According to HSE06, a V_Al center in sapphire (alumina) (charge +3, spin 2, about C1 symmetry, nucleus: Al with 6 O at 1.82 to 1.94 Å, 1.9 Å from the atom with the most spin) (remark: a lower, rearranged state exists; the state is in doubt; the ground state is unsure; the isotropic part lacks core polarization) has an isotropic component of the aluminum-27 hyperfine interaction of -9.02 MHz and a ²⁷Al dipolar hyperfine coupling b (A_∥ = a_iso + 2b) of -0.33 MHz.
According to r2SCAN on HSE06 geometries, C_N–V_N in wurtzite aluminum nitride (charge +1, spin 1/2, about Cs symmetry, nucleus: Al with 4 N at 1.89 Å, 3.13 Å from the atom with the most spin) (remark: the isotropic part lacks core polarization) has an isotropic component of the aluminum-27 hyperfine interaction of 9.19 MHz and a ²⁷Al dipolar hyperfine coupling b (A_∥ = a_iso + 2b) of 0.28 MHz.